Calculated properties

Task: estimate the r²SCAN ΔSCF on r²SCAN+rVV10 geometries result for a surface Y atom (bonded to 5 O; 0.8 Å below the surface's top heavy atom; one of 12 alike) of clean bixbyite Y2O3(111) surface (remark: its lab check passed, but had no case like this; its calibration, in a metal, may not carry over; less sure for a transition metal in a compound).
Answer: vacuum-referenced Y 3d5/2 core-level binding energy calibrated against one experimental peak 160.79 eV